Computed values

[r2SCAN] AlGeP (P3m1): lattice constant a = 3.919 Å, cell parameter along the c axis = 9.624 Å
[PBEsol] Sc3ZnN (Imma, No. 74): compression modulus = 112 GPa
[r2SCAN+SOC] In8N5As3 (P3m1, No. 156), neutral indium-site vacancy (site 7 of 8), 48-atom supercell, elemental reference states: formation energy = 4.1 eV
[r2SCAN] Ga2Al3BN6 (R3, No. 146): lattice constant a = 5.272 Å, cell parameter along the c axis = 14.73 Å
[PBEsol] Zr2S3 (C2/m, No. 12), (010) slab, d_slab = 5.4 Å: electronic DOS in a window of about ±0.2 eV centered on the Fermi energy = 0.584 states/eV per atom
[TASK] HfSnS4 (P-3m1): calculated largest gap near E_F = 1.940 eV, calculated energy separation between the highest filled and lowest empty states = 1.940 eV
[HSE06] FeCo2PdB4 (P-1): ΔE_f = 0.1 eV/atom
[r2SCAN] Pt2Pd8MgInGe2 (I4/mmm, No. 139): electronic DOS in a window of about ±0.4 eV centered on the Fermi energy = 0.575 states/eV per atom, mixing energy relative to PtPd4InGe and PtPd4MgGe in the P4/mmm structure = -2.090 meV per atom
[r2SCAN] ZnSn2 (I4/mcm): lattice constant a = 7.379 Å, cell parameter along the c axis = 5.105 Å
[r2SCAN] Zn7Al (Fm-3m, No. 225), silicon substituting for aluminum, 1 of 4 replaced (remark: doubtful): substitution energy = 0.8 eV
[PBEsol] Nb2Pd (Fmmm, No. 69), (100) slab, d_slab = 7.2 Å: surface energy per unit area = 2.6 J/m^2
[AM05] SrGaSi (I41md, No. 109), neutral gallium-site vacancy, supercell of 30 atoms: electronic DOS in a window of about ±0.4 eV centered on the Fermi energy = 0.431 states/eV per atom
[HISS] YRuSi (P4/nmm, No. 129), (100) slab, d_slab = 14.6 Å: calculated E_gap = 0.0 eV
[r2SCAN] Rh2PtNi (P4/mmm, No. 123), aluminum substituting for nickel, 1 of 8 replaced: lattice constant a = 3.776 Å, cell parameter along the c axis = 3.804 Å, average distance from the dopant site to its 12 nearest neighbors = 2.689 Å, relative change in volume per atom = 0.415 %
[HSE06] MgSc6HfN8 (C2/m, No. 12), neutral lithium in an interstitial position, supercell of 48 atoms: calculated largest gap near E_F = 1.079 eV, calculated energy separation between the highest filled and lowest empty states = 0.000 eV
[r2SCAN] Mg2RuSn (P63/mmc): ΔE_f = -0.2 eV/atom
[r2SCAN] Ag2Cr2SiS6 (C2/m) (remark: not the ground state): largest local magnetic moment (spin contribution) = 2.853 μ_B
[SevenNet-0 (machine-learned potential)] ordered SrMg0.5Zn0.5 (Fm-3m, No. 225), (110) slab, d_slab = 11.2 Å: surface energy per unit area = 0.2 J/m^2
[r2SCAN] ScHfPt6 (P4/mmm): lattice constant a = 3.994 Å, cell parameter along the c axis = 7.977 Å
[HSE06] In3GaPAs3 (Cm, No. 8), (010) slab, d_slab = 8.4 Å: EA = 3.7 eV
[PBEsol] Rh2Pt5 (C2/m, No. 12), (001) slab, d_slab = 12.2 Å: electronic DOS in a window of about ±0.2 eV centered on the Fermi energy = 1.833 states/eV per atom
[PBEsol] Zr2NiS4 (Cm, No. 8), (010) slab, d_slab = 5.5 Å: calculated E_g^dir = 0.190 eV
[r2SCAN+D4] Cd4Zn4Se7Te (Pm, No. 6), indium substituting for zinc (site 4 of 4), 1 of 8 replaced (remark: doubtful: the moment doesn't fit the electron count, so bands are partly filled on this k-mesh): M_tot per cell = 0.661 μ_B, largest local magnetic moment (spin contribution) = 0.144 μ_B
[r2SCAN] Sc6HfTi3N8 (Cm, No. 8): V/N = 12 Å3/atom